| Formula | Space group | System | Method | Remark | Classical barrier to nonradiative capture (hole capture at charge 0) [eV] |
|---|---|---|---|---|---|
| Sr$_4$Nb$_2$O$_9$ | No. 176 | oxygen-site chlorine (Cl$_{O}$), on the 12i (0.08, 0.35, 0.6) site | r²SCAN with HSE06 band edges | - | 1.74 |
| AlSnSbO6 | P-31c | Nb on Sn's site | r²SCAN with HSE06 band edges | further charges may be stable | 1.80 |